InGa3Al2N6 in #8 | LDA | d_min(In–first shell) 2.081 angstrom | maximum first-shell bond length around indium 2.112 angstrom
SrFe2As4 in #70 | PBE | volume 20.7 A^3/atom
CaCdCl4, 2D form, at the lattice parameters of CaZnCl4 | HSEsol | valence band maximum below the vacuum level 8.94 eV
vacancy-ordered double perovskite K2TiCl6 | PBE | frequency of the lowest Γ-point optical mode (negative values denote imaginary frequencies) -32.72 cm-1 | average ε_∞ 3.203 | static refractive index n(0) averaged over directions 1.790 | optical anisotropy Δn (n_e − n_o) 0.000
Li2FeCuO4 in #119 | PBE (remark: doubtful: it includes the strain energy of another functional's geometry) | formation energy from the elements -1.33 eV atom⁻¹
Mn2As in P4/nmm, +1.2% uniaxial strain along [110] | LDA | theoretical band gap 0.00 eV
AuBiSbCl in #160, under 1 GPa pressure | PBE+D3(BJ) (remark: doubtful) | electron effective mass m* 0.26 m0
tetragonal BaNi2As2 | LDA | DOS near E_F (about ±0.2 eV) 0.768 states/eV per atom
NaGaSe2 in #140 | PET-OMat-S (machine-learned potential) | frequency of the lowest Γ-point optical mode (negative values denote imaginary frequencies) 55.05 cm-1
SnGeO4 in Cmmm | PBE | theoretical E_g^dir 0.699 eV
CaMgF4 in P4/mmm | PBEsol | volume 11.7 A^3/atom
LiPt6Pd in #123 | PBE | volume 15.0 A^3/atom
Pd4GeSi3 in R3 | PET-OMat-S (machine-learned potential) | formation energy from the elements -0.36 eV atom⁻¹
ScTi3O4 in #65 | PBE | DOS near E_F (about ±0.2 eV) 0.538 states/eV per atom
AlAs, +1.5% uniaxial strain parallel to [111] | MACE-MPA-0 (machine-learned potential) | frequency of the lowest Γ-point optical mode (negative values denote imaginary frequencies) 324.2 cm-1
ordered Ga0.4Al0.6As in #119, (001) biaxial strain, ε_∥ = +1.6%, ε_⊥ = 0 | revPBE+D3(BJ) | electron effective mass m* 0.09 m0